{"formula": "WC-type MoP(0001) covered by trigonal PtSe2(0001)", "xc": "r2SCAN+rVV10", "work of separation [J/m²]": 2.42, "shortest distance across [Å]": 2.42, "contact potential [eV]": 0.72}
{"formula": "tetragonal FePt(001) covered by marcasite-type CuSe2(101)", "xc": "r2SCAN+rVV10", "work of separation [J/m²]": 2.92, "shortest distance across [Å]": 2.37, "contact potential [eV]": 0.60}
{"formula": "Rh2Sn/GaN(000-1) contact", "xc": "r2SCAN meta-GGA", "interface energy [J/m²]": 1.78}
{"formula": "I41/amd Sn(100) on Pnnm CuSe2(010)", "xc": "r2SCAN+rVV10", "work of separation [J/m²]": 0.71, "shortest distance across [Å]": 2.76, "contact potential [eV]": -1.15}